Relaxed structures from a DFT study of interstitial H near the interface of ZrO2/SiO2 on Si(001)

They can include metastable forms and reference structures, such as a clean host or a free molecule. Learned potentials proposed many of the starting structures, and made any amorphous part.

A periodic cell (H5O130Si122Zr33, charge +1), relaxed in r2SCAN:
290
Lattice="10.8885 0 0 0 10.8885 0 1.0815 -0.3679 38.1182" pbc="T T T"
O 2.864 2.722 0.213
O 8.323 8.118 0.213
Si 9.464 9.275 0.315
Si 4.038 3.844 0.42
Si 1.995 7.032 0.442
Si 1.596 1.734 0.486
Si 7.198 6.984 0.528
Si 4.088 9.372 0.458
Si 7.514 1.801 0.632
Si 9.179 3.578 0.658
Si 0.237 8.145 1.595
Si 2.822 0.039 1.662
Si 5.681 2.763 1.741
Si 8.482 0.018 1.769
Si 8.298 5.391 1.831
Si 3.018 5.463 1.804
Si 5.629 8.197 1.783
Si 0.097 2.766 1.909
Si 4.264 1.36 3.038
Si 9.774 6.793 3.043
Si 1.549 4.154 3.138
Si 1.526 9.527 3.051
Si 7.027 9.571 3.094
Si 9.781 1.294 3.248
Si 6.934 4.109 3.216
Si 4.345 6.811 3.185
Si 5.626 0.019 4.441
Si 2.923 2.732 4.43
Si 2.911 8.192 4.44
Si 8.397 8.166 4.416
Si 8.351 2.709 4.495
Si 0.202 5.492 4.495
Si 0.255 10.835 4.544
Si 5.645 5.469 4.586
Si 1.602 1.37 5.842
Si 6.978 1.365 5.829
Si 4.248 4.08 5.848
Si 9.73 4.092 5.832
Si 1.564 6.847 5.83
Si 4.281 9.541 5.82
Si 9.73 9.498 5.841
Si 7.055 6.838 5.856
Si 2.948 0.018 7.212
Si 8.359 -0.001 7.159
Si 0.212 2.729 7.183
Si 5.633 2.731 7.185
Si 2.906 5.472 7.179
Si 8.388 5.451 7.215
Si 5.659 8.189 7.189
Si 11.09 8.161 7.209
Si 9.713 1.362 8.523
Si 1.56 4.117 8.539
Si 6.993 4.084 8.545
Si 4.29 6.808 8.54
Si 1.565 9.529 8.547
Si 7.025 9.55 8.55
Si 4.312 1.381 8.571
Si 9.742 6.81 8.584
Si 5.692 0.027 9.913
Si 11.052 -0.019 9.876
Si 8.343 2.709 9.896
Si 2.953 2.787 9.882
Si 5.644 5.447 9.909
Si 11.096 5.446 9.929
Si 2.946 8.18 9.902
Si 8.366 8.182 9.922
Si 1.559 1.383 11.116
Si 9.68 4.088 11.236
Si 4.351 9.537 11.239
Si 7.024 1.361 11.332
Si 4.314 4.105 11.319
Si 1.581 6.823 11.264
Si 6.986 6.821 11.265
Si 9.701 9.54 11.314
Si 2.967 0.089 12.442
Si 11.056 2.659 12.472
Si 2.961 5.514 12.648
Si 8.34 5.469 12.615
Si 11.106 8.178 12.624
Si 8.325 -0.034 12.744
Si 5.675 2.729 12.703
Si 5.677 8.185 12.673
Si 1.523 4.042 13.752
Si 1.668 9.613 13.786
Si 4.278 1.31 13.976
Si 9.783 1.332 13.971
Si 9.729 6.822 13.979
Si 7.014 4.127 14.064
Si 4.252 6.917 14.085
Si 6.993 9.488 14.201
Si 2.619 2.516 15.1
Si 10.938 5.19 15.115
Si 0.558 0.192 15.201
Si 8.73 2.984 15.223
Si 5.851 5.768 15.345
Si 3.274 8.765 15.255
Si 5.084 10.398 15.291
Si 8.229 7.854 15.499
O 1.567 1.394 15.67
O 9.847 4.093 15.737
O 7.054 6.768 15.821
H 0.843 5.819 16.196
O 3.063 3.348 16.43
O 8.161 2.216 16.553
O 11.186 10.24 16.596
H 5.355 -0.06 16.695
O 2.472 8.621 16.717
O 5.112 5.397 16.755
O 8.893 8.118 16.994
Si 1.271 9.345 17.552
Si 7.861 2.735 18.048
Si 2.587 3.397 17.97
O 6.47 3.559 17.991
O 10.011 5.927 18.02
O 1.063 3.988 18.098
Si 5.299 4.659 18.163
Si 9.771 7.518 18.223
O 11.211 8.25 18.274
O 2.669 1.907 18.575
O 9.224 3.485 18.555
O 3.813 4.219 18.679
Si 10.5 4.511 18.654
O 1.966 10.251 18.704
O 7.489 1.502 19.001
O 5.91 5.609 19.335
Si 2.06 0.758 19.505
O 8.993 7.748 19.667
O 0.566 1.271 19.91
O 6.662 10.097 20.012
O 10.742 4.768 20.233
Si 7.552 0.555 20.283
O 9.136 0.235 20.508
Si 6.366 5.202 20.832
O 2.945 0.57 20.851
Si 10.409 1.021 21.087
O 7.822 4.569 21.11
Si 9.186 8.004 21.256
Zr 5.969 8.808 21.316
O 5.299 4.14 21.477
O 6.338 6.656 21.573
O 10.359 8.967 21.631
O 7.081 1.23 21.672
O 3.267 5.747 21.739
Zr 9.724 4.47 21.826
O 10.033 2.401 21.926
O 4.131 8.231 21.995
O 9.327 6.603 22.123
O 7.835 8.585 22.069
O 2.848 3.143 22.176
Si 3.909 4.346 22.235
O 1.539 7.662 22.231
O 11.105 0.29 22.367
Si 3.008 7.161 22.458
O 5.335 10.309 22.602
Zr 3.155 1.011 22.752
O 11.299 4.823 23.179
Zr 0.682 9.22 23.179
Zr 7.572 6.614 23.375
O 2.582 9.963 23.373
Zr 6.58 0.858 23.555
O 4.88 1.954 23.626
O 1.637 1.801 23.818
O 3.876 4.551 23.902
O 6.465 4.987 23.935
Zr 10.444 1.535 23.999
O 8.859 4.854 23.994
O 8.417 1.977 24.078
O 3.328 7.17 24.129
O 5.878 7.59 24.138
Zr 1.852 3.829 24.179
Zr 4.443 9.183 24.192
Zr 10.424 6.011 24.797
O 11.452 7.83 24.761
O 10.641 10.605 24.806
O 8.718 7.435 24.852
O 6.302 10.112 24.894
Zr 7.534 3.604 25.124
Zr 5.025 5.918 25.087
O 3.803 0.283 25.198
O 10.986 3.095 25.301
O 1.38 5.462 25.538
O 6.565 1.655 25.616
Zr 4.521 2.226 25.76
O 2.703 3.043 25.963
O 5.599 4 26.084
Zr 2.133 7.305 26.102
O 3.732 8.735 26.122
O 6.698 6.277 26.454
O 3.75 6.006 26.634
O 8.636 9.744 26.579
O 9.787 5.989 26.698
Zr 6.872 -0.255 26.761
Zr 8.317 7.565 26.859
Zr 10.553 10.418 26.879
O 1.491 0.791 26.952
O 8.02 3.752 27.028
O 1.304 9.134 26.977
Zr 3.056 10.458 27.004
O 9.951 1.468 27.109
Zr 0.961 2.748 27.184
O 4.617 1.013 27.523
O 6.476 8.868 27.672
Zr 6.514 4.928 28.03
O 9.989 7.953 28.117
O 1.865 6.868 28.167
O 7.3 1.098 28.27
O 10.436 3.921 28.338
O 2.275 3.777 28.416
Zr 8.935 2.492 28.508
Zr 3.37 5.514 28.637
O 4.912 3.706 28.674
O 8.043 6.186 28.691
Zr 9.987 5.887 28.887
O 5.21 6.44 28.996
O 2.799 9.68 28.991
O 10.627 10.342 29.015
Zr 0.844 8.524 29.114
Zr 5.666 1.861 29.227
O 0.95 1.848 29.518
O 7.339 3.455 29.512
Zr 5.77 8.393 29.53
O 5.295 10.529 29.799
Zr 2.252 3.092 30.339
O 11.044 6.993 30.276
O 9.28 1.864 30.428
O 3.843 1.647 30.469
O 2.731 5.198 30.5
O 7.381 8.3 30.544
Zr 3.503 10.26 30.734
Zr 10.893 0.477 30.767
O 9.594 4.655 30.94
O 1.047 9.38 31.036
O 4.413 8.499 31.105
O 6.005 2.342 31.311
Zr 7.98 3.239 31.549
O 1.895 0.836 31.852
Si 4.546 2.235 31.945
O 1.073 3.688 31.911
O 3.626 3.502 32.132
Si 7.706 8.444 32.126
Si 10.602 4.539 32.194
O 7.054 4.884 32.268
O 9.852 0.054 32.449
O 9.183 7.908 32.367
Zr 11.187 7.924 32.354
O 2.453 7.246 32.503
O 7.423 9.98 32.55
Zr 2.593 5.228 32.698
O 11.257 5.87 32.809
O 7.87 1.759 32.868
O 6.525 7.573 32.92
O 3.163 9.822 32.978
Si 8.402 0.26 33.149
O 4.209 1.125 33.051
Si 2.692 0.457 33.234
O 4.737 5.963 33.169
O 9.789 3.644 33.306
Si 6.389 5.92 33.293
Zr 4.11 7.988 33.262
H 6.462 3.246 34.038
O 11.199 8.763 34.149
O 5.559 3.531 34.229
O 1.938 0.813 34.57
O 2.419 5.221 34.643
O 7.238 5.852 34.68
O 8.275 0.094 34.769
Si 10.005 3.475 34.97
O 3.441 7.597 35.083
O 11.532 2.922 35.297
O 9.263 7.502 35.434
O 8.794 2.543 35.468
O 3.512 2.605 35.531
O 9.662 4.949 35.521
Si 10.752 8.178 35.59
O 6.217 1.606 35.726
Si 1.985 2.007 35.685
Si 5.13 2.852 35.674
Si 8.502 6.092 35.69
Si 2.427 6.453 35.7
Si 7.828 1.266 35.797
O 11.82 7.014 35.935
O 10.809 9.249 36.83
O 5.459 3.809 36.947
O 1.891 1.304 37.134
O 2.831 5.864 37.151
O 7.852 6.031 37.17
O 8.168 0.799 37.287
H 10.738 3.612 37.437
H 5.807 9.574 37.355
O 4.095 7.857 38.096

A periodic cell (H5O130Si122Zr33, charge +1), relaxed in r2SCAN:
290
Lattice="10.8885 0 0 0 10.8885 0 1.0815 -0.3679 38.1182" pbc="T T T"
O 2.9 2.748 0.085
O 8.335 8.1 0.189
Si 4.061 3.888 0.28
Si 9.466 9.276 0.292
Si 1.637 1.755 0.425
Si 2.007 7.058 0.401
Si 4.118 9.384 0.425
Si 7.53 1.812 0.588
Si 9.207 3.593 0.625
Si 7.228 6.981 0.597
Si 2.855 0.065 1.62
Si 0.259 8.169 1.566
Si 8.498 0.032 1.737
Si 5.696 2.806 1.659
Si 3.047 5.478 1.734
Si 5.641 8.218 1.783
Si 0.14 2.782 1.862
Si 8.349 5.386 1.853
Si 4.294 1.396 2.986
Si 9.816 6.814 3.035
Si 1.553 9.553 3.016
Si 1.586 4.17 3.094
Si 7.055 9.591 3.08
Si 9.814 1.309 3.204
Si 6.943 4.111 3.19
Si 4.359 6.811 3.156
Si 5.648 0.048 4.407
Si 2.951 2.749 4.397
Si 2.929 8.204 4.407
Si 8.424 8.181 4.4
Si 0.279 -0.036 4.514
Si 8.374 2.713 4.46
Si 0.244 5.504 4.47
Si 5.664 5.478 4.563
Si 1.627 1.386 5.813
Si 7.005 1.376 5.809
Si 4.27 4.091 5.829
Si 9.754 4.104 5.797
Si 7.076 6.849 5.833
Si 1.592 6.862 5.813
Si 9.757 9.515 5.822
Si 4.303 9.558 5.785
Si 8.381 0.009 7.143
Si 2.969 0.03 7.186
Si 0.233 2.741 7.158
Si 5.657 2.742 7.165
Si 2.93 5.484 7.163
Si 8.412 5.461 7.189
Si 0.224 8.173 7.192
Si 5.679 8.205 7.163
Si 9.735 1.374 8.505
Si 1.579 4.127 8.52
Si 7.018 4.095 8.527
Si 4.313 6.822 8.522
Si 1.588 9.541 8.529
Si 7.045 9.558 8.533
Si 4.333 1.39 8.551
Si 9.762 6.819 8.565
Si 5.71 0.035 9.898
Si 11.073 -0.01 9.861
Si 8.364 2.718 9.883
Si 2.971 2.795 9.865
Si 5.666 5.457 9.893
Si 11.114 5.453 9.915
Si 2.966 8.19 9.887
Si 8.383 8.187 9.908
Si 1.577 1.392 11.106
Si 9.699 4.096 11.229
Si 4.37 9.546 11.229
Si 7.042 1.369 11.319
Si 4.333 4.114 11.304
Si 1.599 6.83 11.25
Si 7.006 6.826 11.257
Si 9.72 9.547 11.3
Si 2.982 0.096 12.434
Si 11.074 2.666 12.467
Si 2.977 5.521 12.638
Si 8.354 5.471 12.613
Si 11.122 8.182 12.613
Si 8.342 -0.029 12.731
Si 5.691 2.737 12.693
Si 5.694 8.191 12.665
Si 1.541 4.049 13.748
Si 1.683 9.617 13.776
Si 4.292 1.319 13.968
Si 9.796 1.335 13.964
Si 9.746 6.826 13.973
Si 7.027 4.129 14.067
Si 4.266 6.924 14.08
Si 7.011 9.492 14.192
Si 2.634 2.522 15.102
Si 10.951 5.192 15.114
Si 0.569 0.191 15.196
Si 8.741 2.978 15.231
Si 5.86 5.772 15.349
Si 3.287 8.775 15.253
Si 5.102 10.406 15.28
Si 8.247 7.857 15.498
O 1.579 1.394 15.651
O 9.859 4.093 15.724
O 7.068 6.773 15.806
H 0.856 5.82 16.195
O 3.064 3.34 16.441
O 8.184 2.205 16.562
O 11.202 10.245 16.59
H 5.376 -0.05 16.681
O 2.488 8.637 16.713
O 5.117 5.416 16.758
O 8.91 8.117 16.988
Si 1.286 9.356 17.558
O 6.479 3.566 17.949
Si 2.591 3.394 17.986
O 10.027 5.93 18.019
Si 7.866 2.737 18.055
O 1.068 3.993 18.106
Si 5.309 4.662 18.163
Si 9.784 7.52 18.228
O 11.224 8.255 18.267
O 2.666 1.91 18.601
O 9.228 3.492 18.553
O 3.824 4.219 18.676
Si 10.505 4.516 18.67
O 1.978 10.26 18.71
O 7.47 1.526 19.026
O 5.927 5.594 19.341
Si 2.064 0.758 19.538
O 9.001 7.752 19.663
O 11.451 1.256 19.93
O 6.642 10.112 20.028
O 10.74 4.772 20.246
Si 7.534 0.568 20.308
O 9.121 0.246 20.51
Si 6.368 5.205 20.85
O 2.942 0.571 20.883
Si 10.395 1.022 21.104
O 7.822 4.569 21.126
Si 9.191 8.01 21.257
Zr 5.961 8.82 21.343
O 5.292 4.149 21.491
O 6.339 6.666 21.574
O 10.372 8.969 21.615
O 7.071 1.228 21.704
O 3.258 5.75 21.745
Zr 9.726 4.474 21.85
O 10.029 2.409 21.931
O 4.117 8.233 21.99
O 9.329 6.611 22.127
O 7.842 8.595 22.068
O 2.854 3.138 22.202
Si 3.901 4.353 22.252
O 1.524 7.651 22.252
O 11.067 0.287 22.392
Si 3 7.164 22.468
O 5.337 10.308 22.636
Zr 3.156 1.018 22.796
O 11.298 4.813 23.207
Zr 0.672 9.219 23.19
Zr 7.573 6.632 23.384
O 2.566 9.955 23.368
Zr 6.582 0.857 23.6
O 4.886 1.954 23.674
O 1.619 1.804 23.826
O 3.864 4.569 23.914
O 6.462 5.007 23.932
Zr 10.432 1.539 24.021
O 8.855 4.87 24.004
O 8.412 2 24.083
O 3.324 7.178 24.14
O 5.874 7.611 24.136
Zr 1.854 3.823 24.221
Zr 4.425 9.191 24.213
Zr 10.419 6.021 24.813
O 11.452 7.835 24.782
O 10.631 10.609 24.832
O 8.712 7.456 24.862
O 6.239 10.138 24.963
Zr 7.525 3.62 25.134
Zr 5.018 5.929 25.088
O 3.722 0.302 25.193
O 10.98 3.083 25.332
O 6.586 1.672 25.64
O 1.37 5.462 25.564
Zr 4.534 2.203 25.819
O 2.708 3.025 25.995
O 5.593 4.011 26.063
Zr 2.127 7.301 26.13
O 3.717 8.738 26.139
O 6.686 6.277 26.453
O 3.75 6.007 26.65
O 8.592 9.767 26.617
O 9.767 5.995 26.702
Zr 6.795 -0.229 26.852
Zr 8.288 7.589 26.87
Zr 10.513 10.409 26.898
O 1.471 0.781 27.007
O 1.287 9.123 27.013
Zr 3.039 10.455 27.023
O 7.993 3.743 27.055
O 9.922 1.46 27.151
Zr 0.93 2.733 27.227
O 4.718 0.883 27.481
O 6.486 8.832 27.717
Zr 6.489 4.908 28.015
O 9.974 7.957 28.129
O 1.847 6.835 28.196
O 7.27 1.121 28.327
O 10.393 3.926 28.334
Zr 8.894 2.484 28.545
O 2.241 3.742 28.46
O 4.893 3.656 28.599
Zr 3.341 5.456 28.64
O 8.018 6.18 28.685
Zr 9.957 5.878 28.872
O 5.189 6.387 29.012
O 2.828 9.631 29.017
O 10.608 10.336 29.031
Zr 0.838 8.52 29.126
Zr 5.595 1.864 29.349
O 0.848 1.872 29.54
O 7.285 3.449 29.578
Zr 5.765 8.316 29.555
O 5.406 10.486 29.855
O 3.707 1.491 30.05
O 11.025 6.976 30.29
Zr 2.316 2.944 30.366
O 9.216 1.851 30.477
O 2.85 5.101 30.547
O 7.341 8.124 30.621
Zr 3.584 10.346 30.691
Zr 10.867 0.473 30.767
O 9.518 4.637 30.926
O 4.441 8.472 31.135
O 0.966 9.379 31.053
O 5.823 2.528 31.436
Zr 7.917 3.196 31.573
O 1.928 0.89 31.798
O 1.022 3.676 31.859
Si 10.546 4.498 32.147
Si 7.693 8.373 32.172
O 3.481 3.376 32.27
Zr 11.151 7.898 32.317
O 7.154 4.929 32.406
O 9.159 7.838 32.437
O 9.837 0.029 32.47
O 2.375 7.216 32.461
O 7.409 9.913 32.543
Zr 2.467 5.166 32.649
Si 4.81 2.596 32.706
O 7.778 1.668 32.827
O 11.19 5.819 32.808
O 3.149 9.85 32.917
Si 8.373 0.207 33.13
O 4.244 1.116 33.096
O 6.555 7.543 33.083
Si 2.717 0.501 33.182
O 4.695 5.924 33.157
Zr 4.004 7.995 33.187
O 9.753 3.572 33.267
Si 6.304 5.921 33.27
O 5.43 3.309 34.05
O 11.178 8.734 34.138
O 1.895 0.79 34.507
O 2.39 5.195 34.626
O 8.239 0.054 34.758
Si 9.964 3.405 34.912
O 7.01 5.763 34.918
O 3.368 7.598 35.044
O 11.479 2.872 35.285
O 8.739 2.521 35.447
O 9.216 7.476 35.432
O 3.462 2.548 35.519
O 9.614 4.901 35.455
Si 1.935 1.949 35.647
Si 5.084 2.772 35.569
H 6.432 5.323 35.585
Si 10.741 8.162 35.566
O 6.17 1.555 35.744
Si 2.386 6.436 35.66
Si 7.789 1.231 35.77
Si 8.566 6.064 35.79
O 11.761 6.962 35.933
O 5.459 3.863 36.751
O 10.786 9.234 36.802
O 1.872 1.263 37.109
O 2.828 5.883 37.12
O 7.88 5.962 37.235
O 8.162 0.787 37.263
H 5.856 9.571 37.327
H 10.747 3.673 37.41
O 4.129 7.868 38.056

A periodic cell (H5O130Si122Zr33, charge -1), relaxed in r2SCAN:
290
Lattice="10.8885 0 0 0 10.8885 0 1.0815 -0.3679 38.1182" pbc="T T T"
O 2.934 2.691 0.242
O 8.359 8.057 0.241
Si 4.088 3.842 0.329
Si 9.479 9.238 0.295
Si 2.031 7.011 0.37
Si 1.718 1.635 0.504
Si 7.253 6.89 0.479
Si 4.15 9.339 0.455
Si 7.561 1.767 0.582
Si 9.22 3.556 0.671
Si 0.278 8.116 1.558
Si 2.915 -0.012 1.712
Si 8.509 -0.015 1.748
Si 5.729 2.751 1.684
Si 3.053 5.438 1.743
Si 5.685 8.124 1.745
Si 0.163 2.708 1.859
Si 8.335 5.345 1.864
Si 4.341 1.349 3.033
Si 9.823 6.768 3.029
Si 1.562 9.48 3.044
Si 1.596 4.118 3.092
Si 7.062 9.524 3.067
Si 9.821 1.265 3.217
Si 6.953 4.066 3.214
Si 4.373 6.77 3.152
Si 5.678 -0.018 4.428
Si 2.966 2.707 4.41
Si 2.947 8.147 4.428
Si 8.438 8.134 4.401
Si 8.388 2.67 4.479
Si 0.249 5.451 4.468
Si 0.286 10.803 4.525
Si 5.662 5.432 4.573
Si 1.638 1.339 5.82
Si 7.024 1.322 5.824
Si 4.276 4.047 5.847
Si 9.767 4.059 5.812
Si 1.601 6.802 5.82
Si 7.085 6.803 5.836
Si 4.316 9.508 5.803
Si 9.764 9.466 5.832
Si 2.979 -0.015 7.197
Si 8.397 -0.04 7.162
Si 0.245 2.694 7.17
Si 5.667 2.692 7.174
Si 2.936 5.434 7.182
Si 8.419 5.416 7.198
Si 0.235 8.123 7.197
Si 5.691 8.156 7.177
Si 9.748 1.329 8.52
Si 7.025 4.049 8.536
Si 1.586 4.08 8.539
Si 4.321 6.776 8.535
Si 1.595 9.495 8.537
Si 7.054 9.512 8.548
Si 4.34 1.347 8.563
Si 9.769 6.775 8.575
Si 11.084 -0.055 9.874
Si 5.717 -0.007 9.911
Si 2.98 2.75 9.883
Si 8.372 2.675 9.894
Si 5.673 5.411 9.905
Si 11.118 5.409 9.928
Si 2.974 8.148 9.898
Si 8.392 8.142 9.922
Si 1.584 1.348 11.123
Si 9.702 4.053 11.243
Si 4.374 9.507 11.241
Si 7.048 1.329 11.332
Si 4.34 4.073 11.32
Si 1.606 6.789 11.261
Si 7.011 6.782 11.27
Si 9.729 9.505 11.312
Si 2.989 0.056 12.453
Si 11.078 2.624 12.482
Si 8.356 5.426 12.629
Si 11.13 8.14 12.626
Si 8.349 -0.069 12.742
Si 5.699 2.698 12.71
Si 2.984 5.484 12.651
Si 5.697 8.151 12.674
Si 1.545 4.013 13.76
Si 1.686 9.577 13.794
Si 4.297 1.284 13.987
Si 9.797 1.297 13.98
Si 9.75 6.785 13.982
Si 7.027 4.09 14.09
Si 4.269 6.894 14.093
Si 7.016 9.452 14.198
Si 2.637 2.491 15.121
Si 10.955 5.154 15.127
Si 0.57 0.153 15.21
Si 8.741 2.936 15.254
Si 3.292 8.746 15.275
Si 5.111 10.37 15.293
Si 5.857 5.741 15.366
Si 8.253 7.821 15.505
O 1.582 1.358 15.653
O 9.863 4.052 15.726
O 7.074 6.737 15.812
H 0.861 5.784 16.203
O 3.053 3.31 16.458
O 8.191 2.164 16.584
O 11.207 10.215 16.605
H 5.394 -0.089 16.693
O 2.5 8.626 16.737
O 5.096 5.406 16.766
O 8.923 8.097 16.982
Si 1.292 9.339 17.589
O 6.483 3.567 17.904
Si 2.581 3.369 18.01
O 10.021 5.909 18.013
Si 7.857 2.723 18.073
O 1.063 3.979 18.115
Si 5.308 4.647 18.174
Si 9.784 7.499 18.238
O 11.233 8.221 18.266
O 2.649 1.886 18.616
O 9.225 3.476 18.551
O 3.825 4.191 18.68
Si 10.499 4.503 18.696
O 1.969 10.249 18.735
O 7.42 1.534 19.046
O 5.932 5.577 19.336
Si 2.051 0.745 19.584
O 8.992 7.755 19.65
O 11.433 1.242 19.947
O 6.612 10.114 20.047
Si 7.502 0.57 20.333
O 10.734 4.775 20.257
O 9.096 0.268 20.496
O 2.928 0.571 20.918
Si 6.373 5.222 20.862
Si 10.365 1.032 21.123
O 7.822 4.566 21.108
Si 9.19 8.03 21.249
Zr 5.941 8.843 21.404
O 5.282 4.179 21.494
O 6.361 6.696 21.547
O 10.389 8.979 21.566
O 7.051 1.231 21.724
O 3.241 5.765 21.727
O 10.011 2.43 21.926
Zr 9.717 4.487 21.884
O 4.08 8.246 21.875
O 9.32 6.628 22.105
O 7.861 8.628 22.072
O 2.86 3.146 22.207
O 1.504 7.661 22.241
Si 3.887 4.377 22.258
O 11.009 0.291 22.413
Si 2.988 7.191 22.437
O 5.277 10.357 22.659
Zr 3.171 1.038 22.848
O 11.297 4.824 23.207
Zr 11.54 9.226 23.192
Zr 7.587 6.687 23.396
O 2.541 9.96 23.371
Zr 6.559 0.883 23.641
O 4.888 2.009 23.699
O 1.6 1.81 23.82
O 3.84 4.615 23.909
O 6.457 5.067 23.889
O 8.851 4.896 23.986
Zr 10.414 1.543 24.064
O 8.393 2.014 24.077
O 3.332 7.229 24.104
O 5.864 7.684 24.058
Zr 1.844 3.832 24.24
Zr 4.395 9.241 24.247
Zr 10.412 6.029 24.845
O 11.45 7.839 24.771
O 10.602 10.602 24.827
O 8.726 7.483 24.864
O 6.224 10.165 24.974
Zr 7.497 3.65 25.111
Zr 5.012 5.98 25.058
O 3.714 0.338 25.166
O 10.972 3.105 25.332
O 1.377 5.481 25.566
O 6.574 1.697 25.66
Zr 4.531 2.239 25.882
O 2.697 3.042 26.005
O 5.577 4.055 25.999
Zr 2.12 7.318 26.144
O 3.702 8.77 26.145
O 6.682 6.312 26.397
O 3.758 6.047 26.621
O 8.566 9.774 26.626
O 9.77 6.014 26.712
Zr 6.772 -0.22 26.884
O 1.438 0.793 26.943
Zr 8.29 7.601 26.901
Zr 10.484 10.424 26.915
O 7.979 3.787 27.002
O 1.26 9.132 27
Zr 2.994 10.478 27.034
O 9.885 1.473 27.129
Zr 0.913 2.75 27.267
O 4.686 0.875 27.48
O 6.449 8.845 27.71
Zr 6.464 4.931 27.974
O 1.876 6.884 28.203
O 9.949 7.969 28.151
O 7.233 1.141 28.33
O 10.371 3.932 28.278
Zr 8.864 2.502 28.547
O 4.869 3.63 28.484
O 2.204 3.823 28.463
Zr 3.349 5.494 28.651
O 7.995 6.206 28.657
Zr 9.93 5.852 28.942
O 5.212 6.4 28.964
O 2.775 9.697 29.003
O 10.588 10.356 29.006
Zr 11.697 8.54 29.142
O 0.889 1.876 29.447
Zr 5.563 1.889 29.372
O 7.23 3.5 29.507
Zr 5.731 8.344 29.563
O 5.371 10.515 29.848
O 3.682 1.524 30.047
O 11.015 6.991 30.293
O 9.221 1.856 30.401
Zr 2.279 3.004 30.366
O 3.015 5.142 30.559
O 7.332 8.277 30.591
Zr 10.843 0.538 30.737
Zr 3.546 10.383 30.694
O 9.486 4.643 30.788
O 0.922 9.413 31.047
O 4.362 8.486 31.082
O 5.73 2.62 31.435
Zr 7.78 3.48 31.543
O 0.902 3.958 31.507
O 1.881 0.965 31.8
O 6.856 5.173 32.088
Si 7.634 8.584 32.151
O 3.337 3.413 32.342
Si 10.346 4.471 32.257
Zr 11.079 7.934 32.338
O 9.857 0.125 32.443
O 2.31 7.246 32.439
O 9.1 8.043 32.436
O 7.387 10.156 32.435
Zr 2.274 5.222 32.589
Si 4.723 2.69 32.719
O 7.899 1.922 32.807
O 11.037 5.872 32.807
H 8.909 4.48 32.898
O 3.132 9.912 32.878
O 6.483 7.764 33.034
Si 8.394 0.406 33.059
O 4.216 1.18 33.082
Si 2.693 0.559 33.173
Zr 3.972 7.994 33.186
O 4.729 6.074 33.306
Si 6.361 6.095 33.292
O 10.64 3.309 33.479
O 5.402 3.377 34.042
O 11.219 8.726 34.173
O 1.918 0.843 34.531
O 2.331 5.252 34.577
O 7.287 5.829 34.619
O 8.283 0.151 34.677
Si 10.294 3.388 35.05
O 3.299 7.683 35.05
O 9.749 4.884 35.429
O 9.271 7.454 35.449
O 9.03 2.491 35.529
O 3.613 2.457 35.633
Si 5.2 2.841 35.581
Si 8.574 6 35.616
Si 2.386 6.462 35.639
Si 10.752 8.143 35.589
O 6.361 1.701 35.716
Si 7.954 1.304 35.75
Si 2.099 1.867 35.78
O 11.713 2.88 35.75
O 11.79 6.987 36.038
O 10.777 9.237 36.829
O 5.474 3.835 36.859
O 2.889 5.865 37.079
O 7.955 5.903 37.133
O 8.227 0.758 37.249
O 2.098 1 37.161
H 5.867 9.576 37.372
H 10.72 3.767 37.508
O 4.135 7.855 38.089
